According to transition-state theory on RPBE//r2SCAN+rVV10, the reaction O-H* + WCl6 → O-WCl5* + HCl (first ligand exchange) on α-cristobalite SiO$_2$(101) with a single-silanol density of 4.9 nm⁻² (lateral cell size 1.63 nm²) (remark: r2SCAN+rVV10 missed its lab check on barriers; a lower path may exist) has a log10(r/s⁻¹) per free site from the gas at 1 Torr and 100 °C of -21.1, a log10(r/s⁻¹) per free site from the gas at 1 Torr and 200 °C of -16.6, a log10(r/s⁻¹) per free site from the gas at 1 Torr and 300 °C of -13.6 and a log10(r/s⁻¹) per free site from the gas at 1 Torr and 400 °C of -11.5.
At the transition-state theory on HSE06-D3(BJ)//r2SCAN+rVV10 with a ωB97M-V cluster correction level, the reaction B(CH3)3(g) → B(CH3)2* + CH3* (dissociative adsorption) at the two atoms of one dimer (bare Si and bare Si) on otherwise Cl-covered Si(001)-2×1 (2.36 nm² cell) (remark: r2SCAN+rVV10 missed its lab check on barriers) shows a log10(r/s⁻¹) per free site from the gas at 1 Torr and 400 °C of 2.8, a log10(r/s⁻¹) per free site from the gas at 1 Torr and 600 °C of 2.4, a log10(r/s⁻¹) per free site from the gas at 1 Torr and 800 °C of 2.2, a log10(r/s⁻¹) per free site from the gas at 1 Torr and 1000 °C of 2.1, a log10 of the rate constant (s⁻¹) for reaction from the adsorbed state at 400 °C of 9.6 and a log10 of the rate constant (s⁻¹) for reaction from the adsorbed state at 600 °C of 9.8.
At the transition-state theory on r2SCAN+rVV10 level, the etch step (*N)2(*NH)SiH + HCl(g) → (*N)2(*NH)SiCl + H2(g) (HCl replacing H) on β-Si$_3$N$_4$(0001) with a mixed termination of 6.0 NH$_2$ nm⁻² and 6.0 NH nm⁻² (1.50 nm² slab model) (remark: this method missed its lab check on barriers; a higher saddle may lie on the way) shows a log10(r/s⁻¹) for barrier crossing per vacant site from the gas at 1 Torr and 250 °C of -5.2 and a log10(r/s⁻¹) for barrier crossing per vacant site from the gas at 1 Torr and 600 °C of -1.8.
According to transition-state theory on RPBE//r2SCAN+rVV10, the etch step (*NH)2(*O)SiF + HCl(g) → (*NH)(*O)SiClF + *NH2 (HCl breaking the Si-N back bond) on amorphous Si2N2O with 1.7 NH2, 3.4 OH and 3.4 NH per nm² (at the Si that starts bonded to F at 1.59, O at 1.64, N at 1.69 and N at 1.71 Å, whose 1.71 Å bond breaks, 1.18 nm² cell) (remark: r2SCAN+rVV10 missed its lab check on barriers; a higher saddle may lie on the way; its edge-sharing tetrahedra may be unusually reactive; one patch of a glass that a learned potential made; one site of one small amorphous model; the saddle covers only a later part of the step; the surface is metastable, as it has a lower form) has a log10(r/s⁻¹) for barrier crossing per vacant site from the gas at 1 Torr and 250 °C of -5.4 and a log10(r/s⁻¹) for barrier crossing per vacant site from the gas at 1 Torr and 600 °C of -2.5.
At the transition-state theory on r2SCAN+rVV10 level, the reaction GeH4(g) → GeH3* + H* (dissociative adsorption; GeH3 goes to the Ga atom and H to the P atom) at two bonded surface atoms (bare Ga and bare P) on pristine GaP(110) (lateral cell size 1.25 nm²) (remark: this method missed its lab check on barriers) shows a log10(r/s⁻¹) per free site from the gas at 1 Torr and 400 °C of -2.6, a log10(r/s⁻¹) per free site from the gas at 1 Torr and 550 °C of -1.4, a log10(r/s⁻¹) per free site from the gas at 1 Torr and 700 °C of -0.5, a log10 of the rate constant (s⁻¹) for reaction from the adsorbed state at 400 °C of 4.1, a log10 of the rate constant (s⁻¹) for reaction from the adsorbed state at 550 °C of 5.7 and a log10 of the rate constant (s⁻¹) for reaction from the adsorbed state at 700 °C of 6.8.
At the transition-state theory on HSE06-D3(BJ)//r2SCAN+rVV10 level, the reaction H2O(g) → OH* + H* (dissociative adsorption) at the two atoms of one dimer (bare C and bare C) on otherwise H-covered diamond(001)-2×1 (1.01 nm² cell) (remark: r2SCAN+rVV10 missed its lab check on barriers) shows a log10(rate/s⁻¹) per free site from the gas at 1 Torr, 700 °C of -1.3, a log10(rate/s⁻¹) per free site from the gas at 1 Torr, 900 °C of -0.6, a log10(rate/s⁻¹) per free site from the gas at 1 Torr, 1100 °C of -0.1 and a log10 of the rate constant in s⁻¹ from the adsorbed state at 700 °C of 5.9.
According to transition-state theory on rev-vdW-DF2//r2SCAN+rVV10, the reaction PH3(g) → PH2* + H* (dissociative adsorption; PH2 goes to the Al atom and H to the N atom) at two bonded surface atoms (bare Al and bare N) on pristine AlN(11-20) (lateral cell size 1.07 nm²) (remark: r2SCAN+rVV10 missed its lab check on barriers) has a log10(r/s⁻¹) per free site from the gas at 1 Torr and 1100 °C of 2.4, a log10(r/s⁻¹) per free site from the gas at 1 Torr and 1350 °C of 2.6, a log10(r/s⁻¹) per free site from the gas at 1 Torr and 1600 °C of 2.8, a log10 of the rate constant (s⁻¹) for reaction from the adsorbed state at 1100 °C of 9.1, a log10 of the rate constant (s⁻¹) for reaction from the adsorbed state at 1350 °C of 9.8 and a log10 of the rate constant (s⁻¹) for reaction from the adsorbed state at 1600 °C of 10.2.
At the transition-state theory on HSE06-D3(BJ)//r2SCAN+rVV10 with a CCSD(T) cluster correction level, the etch step (*Ge)(*Si)GeCl2 + Cl(g) → (*Si)GeCl3 + *Ge• (Cl• breaking the Ge-Ge back bond; once the site has reacted with 1 Cl2) on Si$_{0.5}$Ge$_{0.5}$(100)-(2×1) with one Cl per dimer atom (at a site where one Ge atom starts bonded to Cl at 2.18, Cl at 2.27, Si at 2.44, Ge at 2.53 Å, 1.22 nm² cell) (remark: this method missed its lab check on barriers; includes the strain of a crowded layer; one random arrangement of the alloy; semilocal DFT tends to lower or remove radicals' barriers; the saddle may be that of another motion; without the halogen atom's spin-orbit coupling) shows a log10(rate/s⁻¹) per free site, from the gas at 1 Torr and 25 °C of 4.9, a log10(rate/s⁻¹) per free site, from the gas at 1 Torr and 250 °C of 4.6 and a log10(rate/s⁻¹) per free site, from the gas at 1 Torr and 600 °C of 4.4.
According to transition-state theory on ωB97M-V//r2SCAN+rVV10, the etch step CH2F2(g) → CH2F (on 1 S) + F (on 1 Zn) (CH2F2 breaking its C-F bond) on bare ZnS(110) (zinc-blende phase) (A = 1.22 nm² per surface cell) (remark: not checked against measurements) has a log10(rate/s⁻¹) per free site, from the gas at 1 Torr and 25 °C of -18.3, a log10(rate/s⁻¹) per free site, from the gas at 1 Torr and 250 °C of -9.7, a log10(rate/s⁻¹) per free site, from the gas at 1 Torr and 600 °C of -4.9, a log10 of the rate constant (s⁻¹) from the adsorbed state at 25 °C of -14.0, a log10 of the rate constant (s⁻¹) from the adsorbed state at 250 °C of -2.9 and a log10 of the rate constant (s⁻¹) from the adsorbed state at 600 °C of 3.1.
According to transition-state theory on rev-vdW-DF2//r2SCAN+rVV10, the reaction SnCl2(g) + H* → SnHCl2* (insertion in a surface bond) at a surface Ge atom on H-passivated Ge(111) (lateral cell area of 1.25 nm²) (remark: not checked against measurements) has a log10(rate/s⁻¹) per free site from the gas at 1 Torr, 300 °C of -6.3, a log10(rate/s⁻¹) per free site from the gas at 1 Torr, 400 °C of -5.1, a log10(rate/s⁻¹) per free site from the gas at 1 Torr, 500 °C of -4.3, a log10 of the rate constant in s⁻¹ from the adsorbed state at 300 °C of 1.1, a log10 of the rate constant in s⁻¹ from the adsorbed state at 400 °C of 2.8 and a log10 of the rate constant in s⁻¹ from the adsorbed state at 500 °C of 4.0.
According to transition-state theory on HSE06-D3(BJ)//r2SCAN+rVV10, the ligand transfer F* + SOCl2 → Cl* + SOFCl, which hands Cl to a top Sc atom (originally bonded to 5 F) on ScF$_3$(100) at its fivefold site (A = 1.62 nm² per surface cell) (remark: r2SCAN+rVV10 missed its lab check on barriers; a lower path may exist; the products lie above the transition state) has a log10(rate/s⁻¹) per free site, from the gas at 1 Torr and 250 °C of 0.9, a log10(rate/s⁻¹) per free site, from the gas at 1 Torr and 350 °C of 0.8, a log10 of the rate constant (s⁻¹) from the adsorbed state at 150 °C of -0.1, a log10 of the rate constant (s⁻¹) from the adsorbed state at 250 °C of 2.3 and a log10 of the rate constant (s⁻¹) from the adsorbed state at 350 °C of 3.9.
According to transition-state theory on rev-vdW-DF2//r2SCAN+rVV10, the reaction SbH3(g) → SbH2* + H* (dissociative adsorption; SbH2 goes to the Ge atom and H to the Sn atom) at the two atoms of one dimer (bare Ge and bare Sn) on clean germanium (001) surface with a 2×1 reconstruction (lateral cell area of 2.56 nm²) (remark: r2SCAN+rVV10 missed its lab check on barriers; a barrierless path may exist; a lower path may exist) has a log10(rate/s⁻¹) per free site from the gas at 1 Torr, 300 °C of 0.9, a log10(rate/s⁻¹) per free site from the gas at 1 Torr, 400 °C of 1.1, a log10(rate/s⁻¹) per free site from the gas at 1 Torr, 500 °C of 1.2, a log10 of the rate constant in s⁻¹ from the adsorbed state at 300 °C of 6.2, a log10 of the rate constant in s⁻¹ from the adsorbed state at 400 °C of 7.1 and a log10 of the rate constant in s⁻¹ from the adsorbed state at 500 °C of 7.8.
According to transition-state theory on rev-vdW-DF2//r2SCAN+rVV10, the ligand transfer F* + SiCl2(CH3)2 → Cl* + SiFCl(CH3)2, which hands Cl to a top Hf atom (originally bonded to 6 F) on amorphous HfOF$_2$ (a-HfOF$_2$) (A = 1.39 nm² per surface cell) (remark: r2SCAN+rVV10 missed its lab check on barriers; one site of one small amorphous model; the barrier may be largely the molecule's release from another site) has a log10(rate/s⁻¹) per free site, from the gas at 1 Torr and 150 °C of -3.9, a log10(rate/s⁻¹) per free site, from the gas at 1 Torr and 250 °C of -3.2, a log10(rate/s⁻¹) per free site, from the gas at 1 Torr and 350 °C of -2.6, a log10 of the rate constant (s⁻¹) from the adsorbed state at 150 °C of 0.7, a log10 of the rate constant (s⁻¹) from the adsorbed state at 250 °C of 2.8 and a log10 of the rate constant (s⁻¹) from the adsorbed state at 350 °C of 4.2.
According to transition-state theory on HSE06-D3(BJ)//r2SCAN+rVV10, the reaction O-H* + SiF4 → O-SiF3* + HF (first ligand exchange) on hydroxylated α-Al$_2$O$_3$(0001) surface with 15.3 nm⁻² of bridging OH (lateral cell size 1.37 nm²) (remark: r2SCAN+rVV10 missed its lab check on barriers; a lower path may exist; the products lie above the transition state) has a log10(r/s⁻¹) per free site from the gas at 1 Torr and 400 °C of 4.5, a log10 of the rate constant (s⁻¹) for reaction from the adsorbed state at 100 °C of 8.4, a log10 of the rate constant (s⁻¹) for reaction from the adsorbed state at 200 °C of 9.3, a log10 of the rate constant (s⁻¹) for reaction from the adsorbed state at 300 °C of 9.9 and a log10 of the rate constant (s⁻¹) for reaction from the adsorbed state at 400 °C of 10.4.
At the transition-state theory on RPBE//r2SCAN+rVV10 level, the reaction GaCl3(g) → GaCl2* + Cl* (dissociative adsorption) at the two atoms of one dimer (bare As and bare As) on adsorbate-free InAs(001)-β2(2×4) (upper dimer, 2.96 nm² supercell) (remark: r2SCAN+rVV10 missed its lab check on barriers; a lower path may exist) shows a log10(rate/s⁻¹) per free site from the gas at 1 Torr, 400 °C of -5.8, a log10(rate/s⁻¹) per free site from the gas at 1 Torr, 550 °C of -4.3, a log10(rate/s⁻¹) per free site from the gas at 1 Torr, 700 °C of -3.3, a log10 of the rate constant in s⁻¹ from the adsorbed state at 400 °C of 0.7, a log10 of the rate constant in s⁻¹ from the adsorbed state at 550 °C of 3.0 and a log10 of the rate constant in s⁻¹ from the adsorbed state at 700 °C of 4.6.
At the transition-state theory on ωB97M-V//r2SCAN+rVV10 level, the reaction O-AlMe(OiPr)* + H2O → O-Al(OH)(OiPr)* + CH4 (co-reactant's ligand exchange; following O-H* + AlMe2(OiPr) → O-AlMe(OiPr)* + CH4; the grafted Al is bonded to one O and one OH of the surface) on hydroxylated hexagonal La$_2$O$_3$(0001) surface with 10.0 OH/nm² (lateral cell area of 1.20 nm²) (remark: r2SCAN+rVV10 missed its lab check on barriers) shows a log10(rate/s⁻¹) per free site from the gas at 1 Torr, 100 °C of -5.8, a log10(rate/s⁻¹) per free site from the gas at 1 Torr, 200 °C of -4.3, a log10(rate/s⁻¹) per free site from the gas at 1 Torr, 300 °C of -3.3, a log10(rate/s⁻¹) per free site from the gas at 1 Torr, 400 °C of -2.5, a log10 of the rate constant in s⁻¹ from the adsorbed state at 100 °C of -3.6 and a log10 of the rate constant in s⁻¹ from the adsorbed state at 200 °C of -0.3.